DFT results

At the r2SCAN ΔSCF on r2SCAN+rVV10 geometries level, an N atom (in C4H12N2Sb; bonded to 2 C and Sb; one of 2 alike) of the adsorbed product of the step N-H* + Sb(NMe2)3 → N-Sb(NMe2)2* + HNMe2 on β-Si3N4(0001) (6.0 NH2/nm², 6.0 NH/nm²) (surface coverage 0.67 nm⁻²) (remark: not checked against measurements; the product may have lower forms; less sure, as electrons probably drifted into a level that the hole pulls down) shows a core-level N 1s binding-energy shift (relative to N bonded to 2 C and Sb in gaseous Sb(NMe2)3) of -1.08 eV and a final-state (screening) part of the N 1s shift (relative to N bonded to 2 C and Sb in gaseous Sb(NMe2)3) of -0.78 eV.

At the r2SCAN ΔSCF on r2SCAN+rVV10 geometries level, an N atom (in C6H18N3Ti; bonded to 2 C and Ti; one of 2 alike) of the adsorbed product of the step Ti(NMe2)4 → Ti(NMe2)3* + NMe2* on pristine Co(0001) (surface coverage 1.19 nm⁻²) (remark: not checked against measurements; the product may have lower forms; the hole is probably overscreened in this small cell) shows a N 1s binding energy shift with respect to N bound to 2 C and one Ti in gas-phase TDMAT (work function of the adsorbate-free surface added) of 0.03 eV and a final-state (screening) part of the N 1s shift (relative to N bonded to 2 C and Ti in gaseous Ti(NMe2)4, after adding the adsorbate-free surface's work function) of -1.91 eV.

At the PBEsol ΔSCF on r2SCAN geometries level, an N atom (bonded to 5 Ti at 1.95 to 2.42 Å; 2.9 Å from the defect's centre; 0.3 Å into the electrode from the electrode's outer plane) at O on N's site (0.3 Å into the electrode from the electrode's outer plane) in a stack of TiN(001)/m-HfO2(010)/TiN(001) stack with 7.5 extra O atoms per nm² (remark: atoms' shifts narrowly missed their lab check; one small model of the interface) shows a N 1s core-level shift relative to the same atom in the defect-free structure of 0.22 eV, a N 1s binding-energy shift excluding final-state screening, vs. the same atom with no defect of 0.22 eV and a final-state term of ΔEB(N 1s) relative to the same atom in the defect-free model of 0.00 eV.

At the RPBE ΔSCF on r2SCAN+rVV10 geometries level, an N atom (in C9H24N3Zr; bonded to 2 C and Zr; one of 2 alike) of reacted Zr(NEtMe)4 (split into C9H24N3Zr (on Mo and O) and C3H8N (on Mo)) on Mo(110), with half a layer of O in threefold hollows (2×1) (coverage 0.55 per nm²) (remark: not checked against measurements; other products may be lower) shows a core-level N 1s binding-energy shift (relative to N bonded to 2 C and Zr in gaseous Zr(NEtMe)4, after adding the adsorbate-free surface's work function) of -0.08 eV.